Computed values

Task: estimate the PET-OMat-S (machine-learned potential) result for KAlMo₂O₈ (potassium aluminium molybdate) (space group P-3m1) (-2.4% biaxial strain in the (0001) plane).
Answer: E(ε) − E(0) 9.586 meV per atom and average in-plane normal stress (+ tensile, − compressive) -3.775 GPa

Task: estimate the EAM (force field) result for Fe₃Co₂Ni₂ (space group Cm) (+4.5% biaxial strain in the (010) plane, other dimensions held).
Answer: E(ε) − E(0) 48.41 meV per atom and average in-plane normal stress (+ tensile, − compressive) 13.83 GPa

Task: estimate the GFN1-xTB (tight binding) result for Ga₆AlP₇ (space group R3m) (+3% uniaxial strain along [11-20]).
Answer: E(ε) − E(0) 6.006 meV per atom and uniaxial stress (tension positive) 2.818 GPa

Q: What does PET-OMAD-S (machine-learned potential) give for Pb₄SSeTe₂ (space group Pmm2) (+0.8% biaxial strain in the (010) plane)?
A: The E(ε) − E(0) is 1.510 meV per atom and the average in-plane normal stress (+ tensile, − compressive) is 0.976 GPa.